Cu<sub>4</sub>MgSe<sub>2</sub>S [R-3m] by HSEsol => calculated band gap 1.01 eV
cubic Rb<sub>2</sub>GeF<sub>6</sub> by PBE0 => calculated band gap 9.42 eV
ZnSnN<sub>2</sub> [Pmc2<sub>1</sub>] by r²SCAN => calculated band gap 0.48 eV
Au2BrCl [I41md] by HSE06 => calculated band gap 2.28 eV
LiLu<sub>2</sub>SbO<sub>6</sub> [R3] by HSE06 => calculated band gap 5.32 eV
CsPb2InO6 [Immm] by HSE06 => calculated band gap 2.51 eV
CrVS3 [R-3] by r²SCAN+rVV10 => calculated band gap 0.50 eV
PrMnCo<sub>4</sub> [P-6m2] by r²SCAN (remark: 4f levels left out) => calculated band gap 0.00 eV
NaPS<sub>3</sub> [Cm] by HSE06 => calculated band gap 1.05 eV
double perovskite Cs<sub>2</sub>LiGdCl<sub>6</sub> by HSE06 => calculated band gap 6.13 eV
brown-phase BaLa<sub>2</sub>CuO<sub>5</sub> by r²SCAN => calculated band gap 1.56 eV
Li3SCl [R3c] by HSE06 => calculated band gap 5.45 eV